Computed values

* In₂S₃ monolayer in the α-In₂Se₃ structural family, at -4% biaxial strain, uniform polarization reversal at fixed lattice, starting with the fourfold metal below and sixfold above, s is the path length over all atoms: r2SCAN+rVV10 (remark: not checked against measurements) energy relative to the start at s = 0.29 Å 2.0 meV per 5-atom cell, energy relative to the start at s = 0.66 Å 4.7 meV per 5-atom cell, energy relative to the start at s = 0.89 Å 2.4 meV per 5-atom cell, energy relative to the start at s = 1.19 Å -11.7 meV per 5-atom cell, energy relative to the start at s = 1.49 Å -41.5 meV per 5-atom cell, energy relative to the start at s = 1.8 Å -86.3 meV per 5-atom cell
* a single Cu adatom on bare NiSi(010), in the setting Pnma, whose b is the shortest axis: rev-vdW-DF2 (remark: the same calculation in r2SCAN+rVV10 missed its lab check on metal adatoms; the adatom is metastable, as it's lower once it enters or rearranges the surface; the thin slab distorts; the surface is metastable, as it has a lower form) adsorption energy from the free atom (negative if bound) -3.694 eV
* amorphous oxide of In and Zn in the atomic ratio 1:3, H atom (of a hydroxyl; nearest O at 0.987 and 1.82 Å; its O has Zn at 1.98 Å (which has 4 O), In at 2.28 Å (5 O)) at interstitial H (charge +1; as a hydroxyl; nearest metals Zn at 2.3 Å, In at 2.7 Å, Zn at 2.7 Å, Zn at 2.8 Å and In at 2.8 Å): r2SCAN (remark: such values missed their lab check, which had only other elements; a learned potential made the glass) quadrupole coupling C_Q of ²H 0.234 MHz, field-gradient asymmetry η 0.02
* gaseous ZnCl2(NH3), name: amminedichlorozinc: ωB97M-V//ωB97X-D3(BJ) Cl 3p share of the orbital emptied by vertical ionization 91 %, root-mean-square radius of the orbital emptied by vertical ionization 1.8 Å
* amorphous In-Ga-Zn oxide (In:Ga:Zn = 3:1:2), Zn atom (bonded to 3 O and 1 H; to 4 O without the defect; 1.72 Å from the defect) at an O vacancy holding one H (charge +1; as H on metal; the missing O was bonded to 1 In, 1 Ga and 2 Zn; nearest metals Zn at 2.0 Å, Zn at 2.0 Å, In at 2.5 Å, Ga at 2.9 Å and Ga at 3.2 Å): r2SCAN (remark: not checked against measurements; a learned potential made the glass; without the cell's charged background, about 0.2 eV higher per unit of positive charge; with the core hole its sign may differ) initial-state Zn 1s binding-energy shift (relative to its element's mean in the defect-free film) 0.72 eV, initial-state Zn 1s binding-energy shift (relative to the same atom without the defect) 0.56 eV
* the midpoint of the slip by 1/2[1-11] on (110) in a random bcc Mo0.667Re0.333 alloy, without segregation: r2SCAN (remark: not checked against measurements) generalized stacking fault energy 1188 mJ/m²
* amorphous Al2O3 with 7.2 OH per nm², intact adsorbed MeOH, coverage 0.90 per nm²: r2SCAN on r2SCAN+rVV10 geometries (remark: one small patch, and a learned potential made the glass; the surface is metastable, as it has a lower form) shift of the vacuum level by the adsorbate (relative to the adsorbate-free surface) -0.64 eV
* w-MgTe with a 180° domain wall on (314̄0), kinked IDB*, kink spacing 3½ cells, migrating by kink motion: PBEsol (remark: not checked against measurements) wall energy 72 mJ/m², barrier for the whole wall to move one step 37.7 mJ/m², change in polarization across the wall 87.2 μC/cm²
* Ru(0001) (clean surface), reaction [C2H3O2]* + HfCp(NMe2)3 → NMe2* + [C2H3O2]Hf(C5H5)(NMe2)2* (HfCp(NMe2)3 = (cyclopentadienyl)tris(dimethylamido)hafnium) at a full inhibitor layer of acetic acid (bound by AcOH → C2H3O2* + ½ H2; 7.6 per nm²), A = 1.57 nm², P = 10 Pa: transition-state theory on r2SCAN+rVV10 (remark: not checked against measurements; from a constrained structure, not a true saddle; with estimated vibrations) log10 of the prefactor of the reaction from the adsorbed state in s⁻¹ (250 °C) 8.4, log10 of the rate constant of the reaction from the adsorbed state in s⁻¹ (250 °C) -42.6
* gaseous nBu, name: butyl radical: B2GP-PLYP-D3(BJ)//ωB97X-D3(BJ) (remark: not checked against measurements) vertical ionization energy 8.26 eV, adiabatic ionization energy (the cation is rearranged) 7.04 eV
* amorphous In-Zn oxide (In:Zn = 1:1), H atom (neighbours In at 1.86 Å (which has 4 O), Zn at 1.90 Å (3 O), In at 2.17 Å (5 O); nearest O at 2.74 and 2.80 Å) at an O vacancy holding one H (charge +1; as H on metal; the missing O was bonded to 2 In and 1 Zn; nearest metals Zn at 1.9 Å, In at 1.9 Å, In at 2.1 Å, Zn at 3.4 Å and Zn at 3.5 Å): LAK on r2SCAN geometries (remark: such values missed their lab check, which had only other elements; a learned potential made the glass) quadrupole coupling C_Q of ²H 0.050 MHz, field-gradient asymmetry η 0.63
* amorphous oxide of Ga and Zn in the atomic ratio 1:5, Zn atom (neighbours O at 1.91, 1.96 and 1.99 Å; nearest metal Zn at 2.83 Å; 1.89 Å from the defect) at an O vacancy (charge +1; the missing O was bonded to 1 Ga and 2 Zn; nearest metals Ga at 1.7 Å, Zn at 1.9 Å, Zn at 2.3 Å, Zn at 3.3 Å and Zn at 3.6 Å): HSE06 on r2SCAN geometries (remark: a learned potential made the glass; the structure isn't a minimum in HSE06; this form is never the stable one in HSE06) net s spin on the atom (in its PAW sphere) 0.015 electrons, net p spin on the atom (in its PAW sphere) 0.024 electrons, net d spin on the atom (in its PAW sphere) 0.010 electrons